Simulation summary

Task: estimate the r²SCAN result for PbRuTeO6 (#149).
Answer: electron effective mass 25.00 m_e

Task: estimate the r²SCAN result for Na3TbDy2O6 (C2/m).
Answer: electron effective mass 0.44 m_e